Computed values

Task: estimate the LDA result for rutile germania (P4_2/mnm) (uniaxial [100] strain of +1.6%, laterally clamped).
Answer: E_strained − E_unstrained 2.138 meV/atom and tension-positive uniaxial stress 4.735 GPa

Task: estimate the PET-OMat-S (machine-learned potential) result for Nb3W4Mo (Cmm2) ((001)-plane biaxial strain: -2%).
Answer: E_strained − E_unstrained 16.87 meV/atom and average in-plane stress (tensile positive) -8.434 GPa